Formula, Space group, System, Method, Electron affinity (EA) [eV]
Bi2Zn2Ca (11-20) surface, "P-3m1, no. 164", 9.1 Å thick film, DFT-r2SCAN, 3.17